Simulation summary

At the LAK on r2SCAN geometries level, an In atom (bonded to 4 O; 3.02 Å from the defect) at an O vacancy holding two H (charge +2; as one H on metal and a hydroxyl; the missing O was bonded to 4 Zn; nearest metals Zn at 1.8 Å, Zn at 2.1 Å, Zn at 2.7 Å, Zn at 2.9 Å and Ga at 3.5 Å) in amorphous phase of In-Ga-Zn-O with 1:3:6 cation stoichiometry (remark: such values missed their lab check, which had only other elements; a learned potential made the glass; the sign means little, as η is near 1) shows a ¹¹⁵In quadrupolar coupling constant C_Q of -298 MHz.
According to optB88-vdW//rev-vdW-DF2, the reaction TiCpCl3* → TiCpCl2* + Cl* on Si-terminated C54-TiSi2(111) precovered with 8.8 Si per nm² (1.36 nm² cell) (remark: the same calculation in rev-vdW-DF2 missed its lab check on clean surfaces' barriers) has a barrier height from the adsorbed reactant to the transition state of 0.36 eV, an apparent activation barrier, referenced to the gas-phase reactant of -0.36 eV and a difference in gas-referenced transition-state energy between the covered and clean surfaces (covered − clean) of -0.18 eV.
At the r2SCAN molecular dynamics level, a recoiling Sb atom in AlSb (aluminium antimonide) [F-43m, No. 216] (primary knock-on atom with 4 bonds to Al, given 17.2 eV of kinetic energy along [-0.2 -1 -0.57], 29° from head-on with a bonded neighbor, aimed 1.3 Å wide of the Al atom 2.3 Å ahead, one 144-atom simulation at 0 K) shows a ΔE$_{pot}$ at 859.94 fs (relative to the pristine crystal) of 8.76 eV and a ΔE$_{pot}$ at 1293.34 fs (relative to the pristine crystal) of 7.48 eV.
According to r²SCAN, an O atom (bonded to 3 In and 1 Zn; to 3 In without the defect; 3.35 Å from the defect) at interstitial H (charge -1; as a hydroxyl; nearest metals Zn at 2.5 Å, Zn at 2.6 Å, Ga at 2.7 Å, In at 2.9 Å and Zn at 3.0 Å) in amorphous phase of In-Ga-Zn-O with 1:1:2 cation stoichiometry (remark: such values missed their lab check; a learned potential made the glass; metals trap two of the electrons, and in HSE06 such forms are almost never as stable as charge +1; includes a lasting rearrangement of the glass) has a ¹⁷O quadrupolar coupling constant C_Q of 1.98 MHz and a quadrupolar asymmetry of 0.69.
According to optB88-vdW//rev-vdW-DF2, CCHCHCHCHC(ads) on Pt(111) (remark: the same calculation in rev-vdW-DF2 missed its lab check) has a formation energy ΔE$_{f}$ with respect to gaseous CH$_{4}$ and H$_{2}$ of 6.10 eV.
At the G₀W₀@r2SCAN + r2SCAN relaxation energies level, a Re dopant on an Al site in luzonite AlGa$_{3}$As$_{4}$ [P-43m, No. 215] (ordered phase of the alloy) (remark: spin-orbit coupling matters here, and is left out; less sure for a partly filled d or f shell; a charge may not be stable; not converged with the cell's size; not checked against measurements) shows a (0/−) defect level above the top of the valence band of 1.76 eV.
At the transition-state theory on rev-vdW-DF2//r2SCAN+rVV10 level, the etch step (*N)2(*NH)ZrF + HF(g) → (*N)2ZrF2···*NH2 (HF adding across the Zr-N back bond (to *NH); Zr in place of the reacting Si atom; the site also has a dative bond to *NH) on β-Si$_{3}$N$_{4}$(0001) slab capped with 6.0 NH$_{2}$/nm² and 6.0 NH/nm² (in-plane cell area of 1.50 nm²) (remark: r2SCAN+rVV10 missed its lab check on barriers) shows a log base 10 of the number of barrier crossings per second per open site from the gas at 250 °C and 1 Torr of 3.0, a log base 10 of the number of barrier crossings per second per open site from the gas at 600 °C and 1 Torr of 3.1, a log10 of the rate constant in s⁻¹ for reaction from the adsorbed state at 25 °C of 0.9, a log10 of the rate constant in s⁻¹ for reaction from the adsorbed state at 250 °C of 6.2 and a log10 of the rate constant in s⁻¹ for reaction from the adsorbed state at 600 °C of 9.1.
According to a mean-field microkinetic model on optB88-vdW//rev-vdW-DF2 (worse than guessing on published processes), thermal ALD of MoSi2 on Mo/Si-terminated tetragonal MoSi2(110) from MoH2Cp2, then SiH3CH3 (doses: 10 Pa for 2 s then 100 Pa for 10 s, with 5 s purges) (remark: this model missed its lab check; the precursor already loosens a ligand as it lands; the model has no sink for the precursor's carbon, so any that stays limits growth; no growth of MoSi2, with solid C favoured; that may be false, as this functional puts deposition too far uphill) has a net Mo GPC at 400 °C of 0.00 atoms/nm² and a net Si GPC at 400 °C of 0.00 atoms/nm².
At the HSE06 level, the Si–Ti complex (Si$_{\mathrm{Hf}}$–Ti$_{\mathrm{Hf}}$) in hafnon (hafnium(IV) silicate) (most stable configuration of each charge state) (remark: the supercell may bias an open shell's anisotropy; not checked against measurements) shows a ∂E^f/∂ε$_{biax}$, (001) plane, tensile ε > 0, q = +1, E$_{F}$ = VBM of 461 meV/%, a strain sensitivity of the defect formation energy under [100] uniaxial tensile stress, signed minimum over orientations (q = +1, Fermi level at VBM) of 204 meV/% and an upper limit over orientations of the formation energy vs. tensile strain slope, uniaxial stress along [100], charge +1, Fermi energy at the valence band edge of 235 meV/%.
At the PBEsol on rescaled r2SCAN geometries level, a free-standing 2.06 nm thick (0001) film of Al$_{3}$Pd$_{2}$ [P-3m1, No. 164] (20 atomic planes, Al termination top and bottom, bulk-truncated d$_{12}$(Al–Pd) = 1.02 Å, 300 K, I ∥ [11-20]) (remark: not checked against measurements) shows a ballistic conductance per unit width for a Fermi level shift of -0.2 eV of 14.9 G₀/nm, a ballistic conductance per unit width for a Fermi level shift of -0.1 eV of 14.1 G₀/nm, a ballistic conductance per unit width for a Fermi level shift of +0.1 eV of 13.9 G₀/nm and a ballistic conductance per unit width for a Fermi level shift of +0.2 eV of 14.0 G₀/nm.
According to RPBE, diffusion of the Cu self-interstitial along the coincidence interface of Al-terminated θ-CuAl2(001) with N-terminated WC-type TaN(0001) (matched at 3:15 surface cells, rotated by 15°, TaN strained by 0.1% and -3.7%) (remark: the same calculation in r2SCAN missed its lab check; an idealized interface) has a ΔE$_{seg}$ (reference: same defect in bulk CuAl$_{2}$, negative = segregation favored) of -1.14 eV.
According to HSE06 on r2SCAN geometries, a Zn atom (bonded to 4 O; 3.62 Å from the defect) at an O vacancy (charge 0; the missing O was bonded to 1 In and 2 Zn; nearest metals Zn at 1.7 Å, In at 1.8 Å, Zn at 2.3 Å, Zn at 3.4 Å and Zn at 3.5 Å) in amorphous In-Zn oxide (In:Zn = 1:1) (remark: such values missed their lab check; a learned potential made the glass; the structure isn't a minimum in HSE06) has a nuclear quadrupole coupling constant C_Q of ⁶⁷Zn of -28.4 MHz.
According to DD-r2SCAN + one-dimensional multiphonon theory with HSE06 coupling, the N–vacancy complex (N$_{\mathrm{O}}$–V$_{\mathrm{O}}$) in monoclinic hafnium(IV) oxide [P2$_{1}$/c, No. 14] (4-fold Hf-coordinated O site (mean distance 2.20 Å) and 3-fold Hf-coordinated O site (mean distance 2.08 Å), total magnetic moment 1 μB for q = 0 and 0 μB for q = -1, metastable configuration for q = -1) (remark: such values missed their lab check badly, and real capture can be far faster) has a direct MPE electron capture cross section at 300 K (initial charge 0) of 5.2e-17 cm².
At the optB86b-vdW on r2SCAN geometries level, Cr migration by the vacancy mechanism in IrSi [Pnma] (on Ir's site, paired with a vacancy of Ir, axes b < a < c) (remark: the same calculation in r2SCAN missed its lab check) shows an activation energy of diffusion at a fixed vacancy concentration of 2.72 eV.
At the PBE0-D3(BJ) level, the gas-phase reaction Rh(iPr-amd)(chd) + NH3 → Rh(NH2)(chd) + HiPr-amd (chd: 1,3-cyclohexadiene, iPr-amd: N,N'-diisopropylacetamidinato) (remark: not checked against measurements) shows an entropy of reaction at 298 K and 1 bar of 54 J/(mol K).
According to r²SCAN, an In atom (neighbours O at 2.04, 2.07, 2.10 and 2.41 Å; nearest metal Zn at 2.93 Å; 1.41 Å from the defect) at an O vacancy (charge +1; the missing O was bonded to 1 In and 2 Ga; nearest metals In at 1.4 Å, Ga at 2.0 Å, Ga at 2.4 Å, In at 3.3 Å and Zn at 3.5 Å) in amorphous phase of In-Ga-Zn-O with 2:3:1 cation stoichiometry (remark: not checked against measurements; a learned potential made the glass; this method's Ga and In couplings were 30 to 70% too small in two measured radicals; the isotropic part lacks core polarization; this form is never the stable one in HSE06) has a ¹¹⁵In isotropic hyperfine coupling constant of 1237 MHz, a smallest-magnitude principal value of the ¹¹⁵In hyperfine tensor of 1177 MHz, a ¹¹⁵In hyperfine coupling tensor principal component (intermediate in magnitude) of 1180 MHz and a largest-magnitude eigenvalue of the In-115 hyperfine matrix of 1353 MHz.
According to G0W0@ωB97X-D3(BJ)//ωB97X-D3(BJ), gaseous SnMe(vinyl) (name: methyl(vinyl)tin) has a vertical ionization energy from occupied level 1 (counted from the HOMO, degenerate levels as one) of 8.2 eV.
According to r2SCAN+rVV10, the reaction WF5* → WF4* + F* (further dissociation; following WF6 → WF5* + F*; the grafted W is bonded to one O of the surface) on bare wurtzite ZnO(10-10) (1.34 nm² cell) (remark: not checked against measurements) has a ΔE‡ (from an intermediate) of 0.61 eV and a reverse barrier relative to an intermediate state of 0.54 eV.
According to PBE0-D3(BJ)/SMD//B3LYP-D4, Si–N bond cleavage by aqueous OH⁻ in the silicon nitride cluster model SiF$_{3}$-N(SiH$_{3}$)$_{2}$ (2 additional explicit H₂O, etchant at 1 mol L⁻¹, associative reaction path) (remark: this method missed its lab check) has a Gibbs free energy of the reactant complex relative to the separated reactants at 25 °C of 36.9 kJ mol⁻¹, a free energy ΔG of the reaction intermediate referenced to infinitely separated reactants (adduct, 25 °C) of -81.5 kJ mol⁻¹, a Gibbs energy change from the separated reactants to transition state 2 (Si–N bond scission accompanied by 2 hydrogen transfers) at 25 °C of -10.6 kJ mol⁻¹ and a free energy of the product complex with respect to the isolated reactants at 25 °C of -98.6 kJ mol⁻¹.
At the ωB97X-D3(BJ) level, the gas-phase oxidative addition MoCl4 + GeH4 → MoH(GeH3)Cl4 shows a ΔS$_{rxn}$ at 298 K and 1 bar of -146.1 J/(mol K) and a ZPE correction to ΔH$_{rxn}$ of 9.0 kJ mol⁻¹.
According to r2SCAN+rVV10, a gain peak (mostly the symmetric C-H stretch of CH2 bonded to C and O) in the infrared difference spectrum (after less before, reacting groups only, field normal to the surface, 20 cm-1 line width) of the step O-HfCl3* + glycol → O-HfCl2(OCH2CH2OH)* + HCl (earlier: HfCl4 binds at O-H and loses Cl as HCl) on α-cristobalite SiO$_{2}$(101) slab bearing 4.9 single silanols (≡Si-OH) per square nanometer of surface (simulation cell of 1.6 nm²) (remark: such values missed their lab check in r2SCAN+rVV10; the product may have lower forms) has a harm. freq. of 3030 1/cm.
At the PBEsol on r2SCAN geometries level, dissolved Mg in NbSi2 [P6222] (rich limits set by the pure elements or spontaneous vacancies, ignoring other compounds) (remark: the same calculation in r2SCAN missed its lab check) shows an equilibrium activation energy Q for diffusion via Si vacancies in the Nb-rich limit, measured from its lowest-energy site of 2.57 eV and an equilibrium activation energy Q for diffusion via Si vacancies in the Si-rich limit, measured from its lowest-energy site of 4.32 eV.
According to RPBE//rev-vdW-DF2, the reaction SiH$_{3}$CH$_{3}$* → SiH$_{2}$CH$_{3}$* + H* on Si-terminated NiSi$_{2}$(111) precovered with 1.7 PF$_{3}$ per nm² (A = 1.15 nm²) has an apparent activation barrier, referenced to the gas-phase reactant of 1.24 eV and a difference in gas-referenced transition-state energy between the covered and clean surfaces (covered − clean) of 0.22 eV.
At the HSE06 on r2SCAN+rVV10 geometries level, wurtzite SrO with 1 Be for Sr in 16 formula units (stress-free) (remark: not checked against measurements; the wurtzite cell's phonons weren't tested) shows a polymorph energy relative to rock salt of 113.6 meV per formula unit.
According to HSE06, an Ag dopant on a Si site in 4H-carborundum (4H polytype, charge 0, spin 3/2, on the hexagonal site of Si, about C3v symmetry, nucleus: Si with 4 C at 1.85 to 1.88 Å, 3.12 Å from the atom with the most spin, mean of 3 alike) has a ∫(ρ↑ − ρ↓) dV over the atom's Voronoi cell of 0.012 electrons, a net s-electron spin within the atom's projector augmented-wave sphere of -0.002 electrons, a PAW-sphere p spin population of the atom of -0.005 electrons and an integrated d spin density inside the atomic PAW sphere of 0.009 electrons.
According to r2SCAN+rVV10, 180° domain wall on (010) in ferroelectric orthorhombic Pca2_1 Hf$_{0.5}$Zr$_{0.5}$O$_{2}$ with Ti substituted for Hf at the wall (wall preserving the tetragonal pattern and polar-layer registry, alternating cation layers stacked along c, defect of charge 0 at (0, 0, 0) in the nonpolar parent cell, one per 53 Å² of wall, oxygen shifting only within its metal tetrahedron as the wall advances) (remark: not checked against measurements) has an E$_{a}$ for the wall step through the defect, easier direction of 0.093 eV, an E$_{b}$ (wall step through the defect, harder direction) of 0.168 eV, an overall migration barrier of the domain wall past the defect in the easier direction of 0.353 eV, an E$_{a}$ for domain-wall motion past the defect (overall, hard direction) of 0.353 eV and an E$_{b}$ of the pristine domain wall (same wall area) of 0.141 eV.
According to PBEsol ΔSCF on r2SCAN+rVV10 geometries, a surface In atom (bonded to 5 O, and to N of the adsorbate; 1.7 Å below the adsorbate-free surface's top heavy atom; one of 3 alike) beside the adsorbed product of the step OH* + N2H4 → NHNH2* + H2O on hydroxylated bixbyite In2O3(111), with 3.4 bridging OH per nm² (coverage 0.56 per nm²) (remark: the product may have lower forms) has an In 3d5/2 core-level shift with respect to the substrate line of 0.31 eV.
At the harmonic transition-state theory on rev-vdW-DF2 level, (CH3)2NNH2* → N(CH3)2* + NH2* over Ru(0001) precovered with acetylacetonate at 2.5 nm⁻² (1.59 nm² cell, acac: acetylacetonate) (remark: this method missed its lab check on clean surfaces' barriers; may be too fast, as any rise to the separated fragments isn't counted) shows a log₁₀ of the forward rate constant k$_{f}$ (s⁻¹) at 200 °C of 9.6, a log₁₀ of the forward rate constant k$_{f}$ (s⁻¹) at 300 °C of 10.2 and a log₁₀ of the forward rate constant k$_{f}$ (s⁻¹) at 400 °C of 10.7.
At the rev-vdW-DF2 with HSE06 band edges level, interstitial K in wurtzite BeO [P63mc] (with the pure elements as reservoirs) (remark: a lower state may be missing; not checked against measurements) shows an E$_{form}$ (E$_{F}$ at midgap) of 10.71 eV and a ground-state defect charge for E$_{F}$ − E$_{V}$ = E$_{g}$/2 of 1 e.
According to HSE06 on r2SCAN+rVV10 geometries, layered h-ZnO (constrained flat) with 4.17 cat.% Na and charge-compensating oxygen vacancies (2.08% of O sites) (unstressed, disorder represented by a single Zn$_{46}$Na$_{2}$O$_{47}$ quasirandom cell) (remark: not checked against measurements) has an E − E$_{wz}$ of 108.1 meV per formula unit.
At the RPBE level, an O vacancy near the interface of SiO2 on the polar faces of 4H-SiC (3.1 Å into the amorphous SiO2 from interface 1, the Si face, (0001), of 4H-SiC against SiO2, total charge 0, reaction: Si-Si + NH3 → Si-NH2 + H-Si) (remark: one path at one site in one model; the bonds that change differ from those named; an end point may not be fully relaxed; the reactants have a lower arrangement; the products have a lower arrangement; not checked against measurements) shows a reaction energy ΔE$_{r}$ (E$_{FS}$ − E$_{IS}$) of -0.83 eV.
At the r2SCAN with a full core hole level, an O atom (neighbours Ga at 1.82 Å (which has 4 O), Zn at 1.88 Å (4 O), Zn at 1.97 Å (4 O)) in amorphous Ga-Zn-O with Ga:Zn = 2:1 (undefected host, quenched structure no. 1, broadening width 1 eV, energies corrected to reproduce the experimental peak in ZnO) (remark: such values missed their lab check; a learned potential made the glass) shows an onset energy of the oxygen K-edge NEXAFS spectrum at the 0.25 Mb level of 531.91 eV, an E$_{centroid}$ (O K-edge XAS, 528–548 eV) of 538.82 eV, an O K-edge XANES peak energy (peak 1 of 3) of 535.0 eV, an energy of the 2nd of 3 maxima in the oxygen K-edge X-ray absorption spectrum of 537.2 eV and a hν at O K-edge XAS peak 3 of 3 of 542.7 eV.